Relaxed structures from a DFT study of C on Si's site near the interface of SiO2 on the polar faces of 4H-SiC (model 3)

They can include metastable forms and reference structures, such as a clean host or a free molecule. Learned potentials proposed many of the starting structures, and made any amorphous part.

A periodic cell (C92H8O62Si118), relaxed in HSE06:
280
Lattice="11.0972 0 0 -0.4268 11.089 0 -0.2774 0.1456 26.3739" pbc="T T T"
C 4.115 4.49 0.623
C 3.268 7.458 0.628
C 8.027 0.801 0.693
C 7.14 3.769 0.691
C 5.497 9.651 0.703
C 0.033 0.057 0.759
C 5.002 1.552 0.769
C 1.954 2.18 0.772
C 10.162 3.025 0.792
C 1.154 5.216 0.761
C 9.295 5.971 0.796
C 6.307 6.714 0.769
C 0.33 8.172 0.797
C 8.506 8.984 0.822
C 2.405 10.405 0.843
Si 9.776 1.274 1.295
Si 6.726 2.039 1.331
Si 3.676 2.784 1.307
Si 8.859 4.247 1.336
Si 5.848 4.984 1.311
Si 2.856 5.697 1.318
Si 5.002 7.937 1.317
Si 4.174 10.894 1.303
Si 0.771 3.508 1.405
Si -0.106 6.456 1.372
Si 8.025 7.208 1.352
Si 2.026 8.647 1.385
Si 10.225 9.447 1.412
Si 7.17 10.189 1.379
Si 1.621 0.538 1.634
C 9.747 1.303 3.212
C 6.697 2.039 3.214
C 8.89 4.235 3.225
C 5.871 4.983 3.197
C 8.014 7.218 3.234
C 4.98 7.922 3.207
C 7.16 10.169 3.248
C 4.148 10.917 3.211
C 3.571 2.905 3.259
C 0.952 3.553 3.315
C 2.837 5.53 3.268
C -0.1 6.461 3.252
C 2.043 8.625 3.266
C 10.174 9.426 3.286
C 1.61 0.524 3.42
Si 8.435 2.52 3.843
Si 5.393 3.287 3.835
C 2.456 3.995 3.836
Si 7.592 5.475 3.84
Si 4.561 6.169 3.844
Si 6.289 0.308 3.852
Si 3.309 1.09 3.902
Si 0.357 1.814 3.92
Si 10.621 4.738 3.872
Si 1.61 6.887 3.882
Si 9.723 7.696 3.88
Si 6.712 8.425 3.85
Si 3.73 9.172 3.866
Si 0.768 9.863 3.949
Si 8.886 10.662 3.876
C 2.464 3.998 5.524
C 6.298 0.296 5.739
C 8.438 2.514 5.734
C 5.446 3.262 5.72
C 7.581 5.476 5.731
C 4.593 6.214 5.728
C 6.72 8.428 5.738
C 3.324 1.041 5.774
C 0.323 1.782 5.787
C 10.574 4.744 5.753
C 1.607 6.95 5.762
C 9.72 7.695 5.766
C 3.737 9.172 5.754
C 0.761 9.896 5.817
C 8.869 10.648 5.762
Si 6.724 2.025 6.342
Si 3.729 2.786 6.311
Si 0.777 3.518 6.327
Si 8.868 4.245 6.349
Si 5.87 4.985 6.347
Si 2.885 5.702 6.315
Si 1.61 0.548 6.404
Si 9.715 1.285 6.376
Si -0.096 6.466 6.387
Si 8.008 7.201 6.362
Si 5.014 7.934 6.363
Si 2.04 8.665 6.405
Si 10.143 9.414 6.408
Si 7.155 10.149 6.363
Si 4.169 10.893 6.376
C 9.719 1.28 8.247
C 6.721 2.02 8.22
C 3.723 2.784 8.206
C 0.78 3.517 8.23
C 8.876 4.25 8.226
C 5.867 4.986 8.227
C 2.881 5.708 8.221
C 8.016 7.204 8.242
C 5.011 7.932 8.248
C 7.158 10.14 8.248
C 1.606 0.551 8.291
C -0.089 6.476 8.271
C 2.036 8.671 8.289
C 10.146 9.419 8.295
C 4.162 10.892 8.253
Si 8.009 0.783 8.848
Si 4.998 1.543 8.842
Si 10.158 3.006 8.846
Si 7.16 3.753 8.821
Si 10.99 0.057 8.921
Si 2.043 2.285 8.895
Si 4.152 4.488 8.863
Si 1.185 5.237 8.888
Si 9.302 5.98 8.869
Si 6.31 6.713 8.855
Si 3.306 7.428 8.895
Si 0.331 8.196 8.937
Si 8.444 8.916 8.911
Si 5.445 9.658 8.872
Si 2.459 10.4 8.906
C 8.004 0.77 10.717
C 4.99 1.54 10.728
C 10.156 2.995 10.726
C 7.165 3.756 10.68
C 6.32 6.717 10.729
C -0.114 0.066 10.827
C 2.047 2.291 10.804
C 4.145 4.49 10.756
C 1.179 5.243 10.788
C 9.321 5.985 10.75
C 3.299 7.428 10.807
C 8.456 8.906 10.82
C 5.443 9.651 10.754
C 2.456 10.406 10.797
C 0.337 8.212 10.853
Si 6.721 2.023 11.257
Si 8.885 4.247 11.286
Si 5.875 4.986 11.281
Si 1.608 0.562 11.42
Si 9.668 1.296 11.406
Si 3.761 2.782 11.447
Si 0.742 3.519 11.389
Si -0.083 6.479 11.446
Si 8.025 7.159 11.419
Si 5.023 7.918 11.369
Si 7.155 10.14 11.369
Si 4.172 10.895 11.371
Si 2.873 5.702 11.455
Si 2.052 8.696 11.474
Si 10.15 9.44 11.501
C 6.715 2.001 13.064
C 8.911 4.258 13.106
C 5.856 4.992 13.094
C 5.029 7.884 13.241
C 7.142 10.114 13.242
C 1.609 0.598 13.302
C 9.611 1.309 13.331
C 0.71 3.526 13.269
C 8.03 7.109 13.341
C 4.193 10.89 13.254
C 3.797 2.788 13.426
C 2.865 5.682 13.414
C -0.058 6.494 13.365
C 2.085 8.729 13.409
C 10.157 9.467 13.459
Si 6.328 0.339 13.751
Si 0.24 1.804 13.818
Si 8.282 2.661 13.828
Si 7.538 5.267 13.849
Si 4.634 6.142 13.839
Si 6.743 8.354 13.817
Si 3.363 1.03 13.898
Si 5.651 3.307 13.858
Si 10.514 4.767 13.868
Si 3.86 9.166 13.94
Si 2.39 3.92 14.016
Si 1.653 7.004 14.018
Si 9.716 7.689 13.992
Si 0.811 10.002 14.047
Si 8.779 10.668 13.976
C 7.164 3.735 15.071
O 6.458 0.566 15.365
O 0.09 1.88 15.429
O 4.856 5.933 15.449
O 6.712 8.249 15.441
O 3.425 0.848 15.52
O 10.205 4.84 15.499
H 9.697 7.659 15.474
O 2.051 3.642 15.646
O 4.238 9.144 15.569
O 8.461 10.684 15.609
O 1.776 7.21 15.656
O 1.018 10.255 15.691
H 7.165 3.728 16.155
Si 7.114 11.102 16.429
Si 1.014 2.659 16.492
Si 5.558 8.739 16.462
Si 2.399 0.178 16.574
Si 4.712 6.042 17.045
Si 10.515 4.894 17.083
Si 1.866 6.768 17.211
O 6.305 9.945 17.246
O 1.704 1.459 17.308
O 7.914 1.187 17.453
O 0.011 3.443 17.487
O 0.589 5.887 17.474
O 3.178 5.882 17.463
O 5.221 7.526 17.473
O 5.502 4.852 17.775
O 2.712 10.544 17.801
O 9.334 5.495 18.021
O 1.833 7.849 18.414
Si 7.605 1.656 18.945
O 7.035 3.165 18.981
Si 5.73 4.096 19.182
Si 9.628 6.277 19.439
O 10.523 7.645 19.427
Si 2.581 10.538 19.415
O 4.472 3.177 19.621
O 6.533 0.676 19.675
Si 0.924 8.217 19.717
O 8.996 1.592 19.773
O 1.163 9.829 19.828
O 3.831 9.624 19.913
O 8.176 6.706 19.983
O 3.063 0.945 20.051
O 6.003 5.217 20.31
O 10.397 5.186 20.371
O 5.867 7.865 20.502
Si 3.847 2.185 20.75
Si 6.777 6.558 20.765
Si 4.775 8.938 21.032
O 1.374 7.63 21.171
Si 6.28 0.601 21.284
Si 9.054 1.676 21.379
O 5.026 1.54 21.655
O 2.93 3.058 21.747
O 5.587 10.16 21.736
O 9.435 3.167 21.812
Si 10.354 4.486 21.823
O 10.114 0.643 22.012
O 7.6 1.238 21.968
O 2.801 5.705 22.101
O 3.816 8.143 22.051
O 7.119 6.38 22.34
Si 2.478 7.281 22.306
O 0.702 4.148 22.43
Si 2.301 4.257 22.622
O 9.631 5.521 22.809
O 8.763 9.628 23.28
Si 8.239 5.991 23.426
Si 9.499 11.06 23.461
O 2.032 7.588 23.873
O -0.128 11.059 24.131
O 2.7 4.183 24.206
O 8.651 7.273 24.297
Si 8.063 8.74 24.436
O 9.009 0.811 24.48
O 7.715 4.933 24.499
O 6.457 8.644 24.543
O 5.257 4.088 24.643
O 7.16 2.438 24.68
O 3.962 9.085 24.73
O 5.934 11.118 24.707
O 4.078 6.381 24.783
Si 3.902 4.8 25.127
Si 3.171 7.703 25.078
Si 7.582 0.996 25.213
Si 6.747 3.875 25.213
Si 5.379 9.679 25.223
Si 0.822 0.407 25.584
O 1.368 1.975 25.746
O 8.552 9.412 25.813
O 1.738 10.557 25.81
H 4.686 1.725 26.044
H 0.831 5.337 26.038
H 6.046 6.863 26.049
H 9.981 3.211 26.071
H 9.045 6.132 26.081
H 0.053 8.332 26.075

A periodic cell (C92H8O62Si118, charge -1, net moment 1 μB), relaxed in HSE06:
280
Lattice="11.0972 0 0 -0.4268 11.089 0 -0.2774 0.1456 26.3739" pbc="T T T"
C 4.126 4.498 0.572
C 3.266 7.48 0.583
C 8.027 0.795 0.691
C 5.019 1.532 0.702
C 1.951 2.177 0.707
C 10.132 3.018 0.729
C 7.136 3.77 0.683
C 1.139 5.231 0.698
C 5.497 9.646 0.696
C 0.03 0.055 0.755
C 9.289 5.973 0.799
C 6.305 6.714 0.769
C 0.326 8.175 0.798
C 8.504 8.984 0.825
C 2.403 10.406 0.84
Si 3.692 2.768 1.215
Si 2.852 5.715 1.242
Si 9.774 1.277 1.289
Si 6.722 2.036 1.322
Si 0.748 3.507 1.311
Si 8.857 4.244 1.332
Si 5.842 4.984 1.306
Si 4.995 7.935 1.313
Si 4.173 10.896 1.294
Si -0.107 6.455 1.369
Si 8.022 7.207 1.36
Si 2.024 8.648 1.383
Si 10.224 9.448 1.419
Si 7.167 10.187 1.383
Si 1.623 0.551 1.621
C 3.573 2.905 3.13
C 9.75 1.311 3.207
C 6.686 2.042 3.205
C 0.947 3.556 3.196
C 8.896 4.232 3.221
C 5.865 4.981 3.193
C 2.834 5.526 3.152
C -0.097 6.456 3.249
C 8.012 7.216 3.238
C 4.971 7.917 3.203
C 7.156 10.169 3.25
C 4.143 10.927 3.203
C 2.456 4.001 3.308
C 2.044 8.617 3.263
C 10.174 9.426 3.29
C 1.611 0.534 3.409
Si 8.43 2.521 3.84
Si 5.361 3.287 3.825
Si 7.59 5.468 3.842
Si 4.535 6.152 3.836
Si 6.282 0.312 3.85
Si 3.306 1.125 3.892
Si 0.373 1.844 3.911
Si 10.646 4.724 3.865
Si 1.623 6.861 3.876
Si 9.728 7.692 3.884
Si 6.705 8.421 3.853
Si 3.726 9.176 3.864
Si 0.772 9.868 3.948
Si 8.888 10.669 3.877
C 6.295 0.297 5.74
C 8.431 2.512 5.735
C 5.426 3.258 5.722
C 7.576 5.471 5.735
C 4.575 6.208 5.73
C 6.715 8.425 5.742
C 3.324 1.058 5.775
C 0.326 1.797 5.788
C 10.582 4.733 5.757
C 1.615 6.939 5.767
C 9.72 7.692 5.772
C 3.736 9.176 5.756
C 0.763 9.899 5.819
C 8.868 10.651 5.765
C 2.457 3.998 5.871
Si 6.711 2.03 6.343
Si 8.873 4.243 6.35
Si 5.854 4.98 6.344
Si 1.612 0.562 6.4
Si 9.72 1.293 6.375
Si 3.703 2.808 6.378
Si 0.802 3.526 6.396
Si 2.873 5.671 6.382
Si -0.088 6.455 6.385
Si 8.006 7.197 6.362
Si 5.003 7.926 6.363
Si 2.04 8.657 6.404
Si 10.145 9.415 6.407
Si 7.152 10.15 6.362
Si 4.161 10.903 6.376
C 6.72 2.018 8.23
C 8.871 4.247 8.237
C 5.86 4.984 8.235
C 8.013 7.201 8.248
C 1.605 0.555 8.299
C 9.716 1.28 8.256
C 3.746 2.759 8.277
C 0.744 3.508 8.303
C 2.886 5.741 8.292
C -0.089 6.474 8.28
C 5.008 7.933 8.257
C 2.036 8.675 8.298
C 10.145 9.419 8.3
C 7.156 10.139 8.253
C 4.162 10.891 8.263
Si 7.154 3.753 8.826
Si 10.99 0.06 8.922
Si 8.009 0.783 8.851
Si 5.004 1.535 8.875
Si 2.042 2.288 8.918
Si 10.145 3.003 8.879
Si 4.145 4.487 8.885
Si 1.185 5.235 8.912
Si 9.301 5.977 8.872
Si 6.305 6.71 8.858
Si 3.305 7.439 8.926
Si 0.331 8.194 8.938
Si 8.443 8.914 8.91
Si 5.443 9.656 8.874
Si 2.457 10.403 8.91
C 8.003 0.768 10.727
C 7.16 3.755 10.693
C 6.316 6.716 10.739
C 10.982 0.067 10.838
C 4.997 1.53 10.761
C 2.044 2.289 10.832
C 10.141 2.99 10.76
C 4.144 4.49 10.784
C 1.174 5.244 10.817
C 9.318 5.983 10.761
C 3.299 7.44 10.839
C 8.455 8.904 10.827
C 5.443 9.649 10.763
C 2.455 10.408 10.81
C 0.337 8.212 10.863
Si 6.723 2.02 11.272
Si 8.878 4.247 11.301
Si 5.872 4.986 11.294
Si 1.606 0.562 11.431
Si 9.664 1.293 11.42
Si 0.736 3.517 11.404
Si 8.022 7.158 11.423
Si 5.024 7.92 11.382
Si 7.154 10.139 11.373
Si 4.173 10.89 11.385
Si 3.761 2.779 11.461
Si 2.871 5.705 11.468
Si -0.087 6.48 11.455
Si 2.05 8.7 11.488
Si 10.149 9.439 11.504
C 6.719 2.001 13.083
C 8.909 4.262 13.125
C 5.858 4.993 13.111
C 1.607 0.595 13.317
C 9.609 1.306 13.348
C 0.709 3.525 13.289
C 5.031 7.886 13.258
C 7.142 10.114 13.252
C 4.193 10.886 13.272
C 3.798 2.787 13.447
C 2.865 5.682 13.434
C -0.061 6.495 13.377
C 8.028 7.11 13.352
C 2.083 8.729 13.429
C 10.156 9.466 13.468
Si 6.328 0.338 13.761
Si 0.239 1.802 13.83
Si 8.283 2.662 13.845
Si 4.634 6.144 13.849
Si 6.744 8.355 13.827
Si 3.362 1.029 13.908
Si 5.651 3.306 13.873
Si 10.515 4.769 13.878
Si 7.537 5.269 13.865
Si 2.39 3.919 14.03
Si 1.65 7.002 14.028
Si 9.714 7.689 14.001
Si 3.859 9.165 13.954
Si 8.779 10.666 13.984
Si 0.807 10 14.058
C 7.164 3.736 15.089
O 6.458 0.559 15.379
O 0.091 1.871 15.444
O 3.421 0.847 15.533
O 10.217 4.845 15.514
O 4.859 5.944 15.463
H 9.693 7.661 15.483
O 6.717 8.256 15.454
O 4.237 9.14 15.588
O 8.464 10.677 15.622
O 2.049 3.641 15.667
O 1.763 7.199 15.671
O 1.009 10.253 15.707
H 7.167 3.73 16.173
Si 7.118 11.099 16.437
Si 1.012 2.654 16.504
Si 5.562 8.743 16.474
Si 2.393 0.176 16.581
Si 10.523 4.89 17.095
Si 4.719 6.05 17.055
Si 1.868 6.762 17.222
O 1.702 1.455 17.325
O 6.309 9.947 17.263
O 7.923 1.186 17.46
O 0.003 3.433 17.5
O 0.604 5.867 17.51
O 3.188 5.89 17.483
O 5.232 7.53 17.491
O 5.512 4.858 17.78
O 2.717 10.541 17.803
O 9.337 5.503 18.022
O 1.83 7.855 18.414
Si 7.617 1.66 18.949
O 7.052 3.172 18.983
Si 5.742 4.098 19.182
Si 9.636 6.277 19.442
O 10.52 7.653 19.428
Si 2.591 10.535 19.413
O 4.489 3.168 19.609
O 6.54 0.686 19.678
Si 0.922 8.223 19.716
O 9.005 1.596 19.779
O 1.17 9.833 19.831
O 3.845 9.623 19.906
O 3.074 0.942 20.049
O 8.185 6.693 19.999
O 6.005 5.214 20.315
O 10.417 5.18 20.358
O 5.885 7.863 20.517
Si 3.857 2.184 20.742
Si 6.785 6.549 20.78
Si 4.786 8.939 21.03
O 1.37 7.634 21.166
Si 6.287 0.608 21.287
Si 9.062 1.681 21.387
O 5.029 1.543 21.656
O 2.935 3.067 21.721
O 5.596 10.165 21.73
O 9.45 3.174 21.814
Si 10.372 4.491 21.817
O 10.111 0.638 22.017
O 7.603 1.254 21.968
O 3.817 8.146 22.036
O 2.802 5.714 22.079
Si 2.478 7.289 22.298
O 0.716 4.149 22.425
O 7.125 6.355 22.352
Si 2.317 4.264 22.608
O 9.655 5.548 22.782
O 8.73 9.628 23.275
Si 8.262 5.98 23.429
Si 9.486 11.048 23.465
O 2.025 7.61 23.852
O -0.142 11.007 24.128
O 2.74 4.187 24.178
O 8.652 7.27 24.294
Si 8.049 8.732 24.44
O 9.011 0.825 24.473
O 7.791 4.888 24.489
O 6.446 8.62 24.541
O 5.305 4.16 24.592
O 7.128 2.423 24.679
O 4.075 6.415 24.74
O 3.963 9.115 24.693
O 5.958 11.099 24.69
Si 3.936 4.832 25.095
Si 3.17 7.736 25.058
Si 7.583 0.992 25.218
Si 6.767 3.878 25.208
Si 5.381 9.674 25.221
Si 0.811 0.38 25.576
O 1.351 1.95 25.686
O 8.537 9.411 25.81
O 1.733 10.54 25.806
H 4.751 1.658 25.978
H 9.885 3.184 26.005
H 0.787 5.392 25.977
H 6.046 6.865 26.049
H 9.04 6.134 26.085
H 0.047 8.336 26.076

A periodic cell (C92H8O62Si118, charge -2), relaxed in HSE06:
280
Lattice="11.0972 0 0 -0.4268 11.089 0 -0.2774 0.1456 26.3739" pbc="T T T"
C 4.146 4.505 0.556
C 3.26 7.474 0.577
C 8.024 0.797 0.695
C 5.008 1.541 0.694
C 1.947 2.172 0.684
C 10.143 3.024 0.721
C 7.137 3.772 0.684
C 1.119 5.25 0.671
C 5.493 9.646 0.698
C 0.025 0.055 0.758
C 9.283 5.976 0.806
C 6.302 6.717 0.775
C 0.321 8.18 0.807
C 8.501 8.985 0.832
C 2.4 10.403 0.845
Si 3.661 2.8 1.231
Si 9.777 1.291 1.288
Si 6.707 2.037 1.32
Si 0.79 3.525 1.317
Si 8.866 4.239 1.332
Si 5.838 4.983 1.307
Si 2.835 5.664 1.254
Si 4.982 7.931 1.312
Si 4.169 10.908 1.291
Si -0.109 6.456 1.371
Si 8.017 7.207 1.367
Si 2.027 8.642 1.383
Si 10.223 9.452 1.425
Si 7.163 10.189 1.385
Si 1.624 0.56 1.617
C 2.449 3.993 2.988
C 3.597 2.883 3.12
C 2.836 5.543 3.139
C 9.748 1.31 3.209
C 6.686 2.041 3.208
C 0.917 3.55 3.186
C 8.892 4.232 3.224
C 5.859 4.978 3.198
C 8.011 7.215 3.245
C 4.969 7.916 3.205
C 4.142 10.925 3.205
C -0.096 6.453 3.255
C 2.042 8.618 3.267
C 10.173 9.427 3.296
C 7.154 10.169 3.253
C 1.612 0.542 3.41
Si 6.279 0.315 3.847
Si 8.428 2.521 3.836
Si 5.348 3.279 3.825
Si 7.584 5.463 3.84
Si 4.519 6.147 3.831
Si 3.313 1.139 3.888
Si 0.372 1.861 3.905
Si 10.652 4.712 3.863
Si 1.632 6.851 3.873
Si 9.73 7.688 3.885
Si 6.7 8.42 3.851
Si 3.725 9.175 3.859
Si 0.776 9.874 3.943
Si 8.886 10.672 3.875
C 6.294 0.298 5.744
C 8.431 2.512 5.739
C 5.429 3.259 5.731
C 7.575 5.471 5.739
C 4.575 6.208 5.735
C 6.713 8.426 5.746
C 3.322 1.056 5.781
C 0.325 1.796 5.793
C 10.58 4.735 5.765
C 1.613 6.939 5.772
C 9.719 7.693 5.777
C 3.736 9.176 5.759
C 0.763 9.9 5.821
C 8.867 10.651 5.769
C 2.457 3.998 5.901
Si 6.71 2.033 6.341
Si 8.874 4.244 6.348
Si 5.852 4.98 6.343
Si 1.612 0.564 6.396
Si 9.722 1.295 6.372
Si 3.699 2.812 6.375
Si 0.807 3.528 6.392
Si 2.871 5.665 6.378
Si -0.087 6.454 6.383
Si 8.005 7.196 6.359
Si 5 7.923 6.36
Si 2.039 8.655 6.399
Si 10.145 9.416 6.403
Si 7.15 10.151 6.359
Si 4.158 10.904 6.373
C 6.72 2.016 8.237
C 8.869 4.246 8.243
C 5.859 4.985 8.242
C 1.604 0.555 8.304
C 9.715 1.28 8.26
C 3.748 2.756 8.287
C 0.739 3.507 8.313
C 2.886 5.745 8.302
C -0.09 6.474 8.286
C 8.012 7.201 8.252
C 5.007 7.933 8.262
C 2.035 8.676 8.302
C 10.145 9.42 8.303
C 7.156 10.139 8.256
C 4.162 10.89 8.268
Si 7.153 3.753 8.826
Si 10.99 0.061 8.921
Si 8.009 0.783 8.85
Si 5.004 1.534 8.876
Si 2.042 2.29 8.916
Si 10.144 3.003 8.88
Si 4.143 4.486 8.883
Si 1.185 5.234 8.91
Si 9.301 5.976 8.871
Si 6.303 6.71 8.858
Si 3.305 7.439 8.927
Si 0.331 8.194 8.936
Si 8.443 8.914 8.908
Si 5.442 9.656 8.873
Si 2.456 10.404 8.908
C 8.003 0.767 10.732
C 7.159 3.754 10.699
C 6.316 6.716 10.744
C 10.982 0.067 10.842
C 4.999 1.528 10.768
C 2.044 2.288 10.838
C 10.139 2.989 10.767
C 4.144 4.49 10.79
C 1.173 5.244 10.822
C 9.317 5.983 10.765
C 3.299 7.442 10.846
C 8.455 8.904 10.831
C 5.443 9.649 10.768
C 2.455 10.408 10.815
C 0.337 8.212 10.867
Si 6.723 2.019 11.273
Si 8.877 4.246 11.302
Si 5.871 4.985 11.294
Si 1.606 0.562 11.431
Si 9.664 1.292 11.42
Si 0.736 3.516 11.403
Si 8.022 7.158 11.423
Si 5.024 7.921 11.383
Si 7.154 10.138 11.374
Si 4.173 10.89 11.386
Si 3.761 2.778 11.459
Si 2.871 5.705 11.467
Si -0.087 6.48 11.454
Si 2.05 8.701 11.489
Si 10.149 9.439 11.503
C 6.72 2.001 13.088
C 8.909 4.262 13.13
C 5.858 4.992 13.115
C 1.607 0.594 13.321
C 0.709 3.524 13.293
C 5.032 7.886 13.263
C 7.143 10.113 13.256
C 4.193 10.885 13.277
C 9.61 1.306 13.353
C 2.865 5.682 13.439
C -0.061 6.496 13.381
C 8.029 7.11 13.356
C 2.083 8.729 13.435
C 3.798 2.787 13.451
C 10.156 9.466 13.473
Si 6.329 0.338 13.763
Si 0.239 1.801 13.831
Si 8.284 2.662 13.847
Si 4.634 6.144 13.85
Si 6.745 8.355 13.829
Si 3.362 1.029 13.909
Si 5.651 3.306 13.874
Si 10.517 4.769 13.879
Si 7.537 5.27 13.867
Si 2.39 3.918 14.032
Si 1.65 7.001 14.03
Si 9.714 7.689 14.002
Si 3.86 9.165 13.957
Si 8.78 10.665 13.986
Si 0.807 10 14.06
C 7.163 3.736 15.093
O 6.459 0.558 15.384
O 0.093 1.868 15.447
O 3.42 0.848 15.537
O 10.223 4.846 15.518
O 4.859 5.947 15.466
H 9.694 7.66 15.486
O 6.719 8.257 15.458
O 4.237 9.139 15.594
O 8.465 10.676 15.627
O 2.049 3.64 15.672
O 1.761 7.195 15.676
O 1.009 10.252 15.712
H 7.165 3.728 16.177
Si 7.12 11.099 16.44
Si 1.013 2.652 16.506
Si 5.564 8.743 16.476
Si 2.393 0.176 16.582
Si 10.526 4.889 17.098
Si 4.724 6.051 17.057
Si 1.871 6.759 17.225
O 1.702 1.454 17.329
O 6.31 9.947 17.267
O 7.927 1.184 17.465
O 0.001 3.429 17.503
O 0.613 5.857 17.52
O 3.193 5.892 17.489
O 5.237 7.53 17.495
O 5.517 4.857 17.779
O 2.72 10.541 17.802
O 9.342 5.505 18.024
O 1.83 7.855 18.415
Si 7.623 1.661 18.955
O 7.061 3.175 18.983
Si 5.749 4.097 19.181
Si 9.642 6.275 19.447
O 10.523 7.653 19.43
Si 2.597 10.534 19.413
O 4.497 3.163 19.604
O 6.54 0.691 19.68
Si 0.926 8.222 19.721
O 9.01 1.594 19.785
O 1.176 9.833 19.83
O 3.854 9.623 19.902
O 3.079 0.942 20.045
O 8.191 6.689 20.002
O 6.007 5.216 20.312
O 10.427 5.176 20.355
O 5.894 7.863 20.521
Si 3.859 2.186 20.741
Si 6.791 6.546 20.789
Si 4.792 8.938 21.032
O 1.373 7.636 21.168
Si 6.288 0.612 21.292
Si 9.068 1.68 21.396
O 5.027 1.543 21.657
O 2.933 3.074 21.706
O 5.601 10.167 21.726
O 9.461 3.174 21.812
Si 10.381 4.494 21.82
O 10.106 0.628 22.022
O 7.601 1.266 21.965
O 3.818 8.146 22.027
O 2.802 5.717 22.07
Si 2.48 7.291 22.308
O 0.725 4.152 22.427
O 7.128 6.341 22.355
Si 2.327 4.268 22.612
O 9.66 5.559 22.768
O 8.714 9.623 23.275
Si 8.269 5.972 23.436
Si 9.477 11.039 23.477
O 2.021 7.619 23.849
O -0.152 10.983 24.132
O 2.764 4.184 24.17
O 8.648 7.268 24.292
Si 8.039 8.728 24.448
O 9.001 0.828 24.467
O 7.821 4.863 24.482
O 6.437 8.612 24.541
O 5.329 4.193 24.568
O 7.11 2.417 24.677
O 4.068 6.426 24.718
O 3.962 9.12 24.681
O 5.964 11.089 24.683
Si 3.955 4.845 25.097
Si 3.166 7.744 25.07
Si 7.576 0.991 25.228
Si 6.772 3.877 25.213
Si 5.376 9.672 25.227
Si 0.806 0.367 25.582
O 1.345 1.932 25.664
O 8.53 9.408 25.812
O 1.727 10.527 25.807
H 4.749 1.656 25.97
H 9.876 3.184 25.997
H 0.748 5.43 25.954
H 9.039 6.136 26.093
H 6.044 6.865 26.055
H 0.043 8.338 26.085
